{"formula": "rhombohedral Hf1 Li8 O6", "sg": "R-3", "case": "+2% (0001) biaxial strain, out-of-plane dimension fixed", "xc": "HSE06@PBE", "computed Eg (direct) [eV]": 6.822}
{"formula": "rhombohedral ordered ZnS0.5Se0.5", "sg": "R3m", "xc": "SevenNet-0 (machine-learned potential)", "volume per atom [A^3/atom]": 21.9}
{"formula": "γ-La", "xc": "DFT (r2SCAN)", "mass per unit volume [g/cm^3]": 6.030, "mean nearest-neighbour (NN) spacing [Å]": 3.676, "a-axis lattice constant [Å]": 4.245, "⟨dNN⟩ (La site, 8-fold coordination) [Å]": 3.676, "experimental value": "density = 5.97 g/cm³ (bcc), a = 4.26 Å (γ (bcc), above 865 °C)"}
{"formula": "rhombohedral ordered In0.6Ga0.4P0.6As0.4", "sg": "R3m", "case": "at p = 2 GPa", "xc": "B3LYP", "computed band gap Eg [eV]": 1.25}